DFT results

r2SCAN meta-GGA predicts that orthorhombic ZnPd2Sc2 in Immm, No. 71 has a colour CIELAB (L*) of 73, a colour CIELAB (a*) of 8, a colour CIELAB (b*) of 6 and a colour CIELAB (C*) of 10.